DFT-PBEsol gives Ti2ZrMoC4 in C2/m, #12 (biaxially strained by +2.25% in the (001) plane, cell otherwise fixed) a DOS near EF (about ±0.2 eV) of 0.352 states/eV per atom, a strain energy Es of 20.41 meV per atom and a direction-averaged in-plane stress σip (positive for tension) of 13.94 GPa.
DFT-r2SCAN gives AuGaSTe in Fmmm, #69 (same cell size and shape as InGaSTe) a DOS near EF (about ±0.2 eV) of 0.967 states/eV per atom.
DFT-r2SCAN predicts that RhCo3 in Pm-3m has a DOS near EF (about ±0.2 eV) of 0.777 states/eV per atom, an average vF of 4.112 10⁵ m/s, a spin polarisation in the vicinity of the Fermi level of -62.87 % and a largest local spin magnetic moment μ_spin of 2.061 μ_B.
DFT-PBEsol predicts that C15 ZrV2 in Fd-3m (+1% biaxial strain in the (110) plane, other dimensions held) has a DOS near EF (about ±0.2 eV) of 1.956 states/eV per atom, a strain energy Es of 3.282 meV per atom and a direction-averaged in-plane stress σip (positive for tension) of 2.947 GPa.
DFT-PBEsol predicts that LuYAg6 in R-3m has a DOS near EF (about ±0.2 eV) of 0.556 states/eV per atom.
DFT-PBE predicts that AuCuCd2Pb2 in F222 (+3% uniaxial strain along [001], other dimensions held) has a DOS near EF (about ±0.2 eV) of 0.354 states/eV per atom and a strain energy Es of 3.395 meV per atom.
RPBE gives LaYFe2O6 in P4/mmm a DOS near EF (about ±0.2 eV) of 0.473 states/eV per atom, a spin polarisation in the vicinity of the Fermi level of -54.01 % and a largest local spin magnetic moment μ_spin of 2.643 μ_B.
DFT-PBE predicts that VNbCo6 in P4/mmm, #123 has a DOS near EF (about ±0.2 eV) of 0.855 states/eV per atom.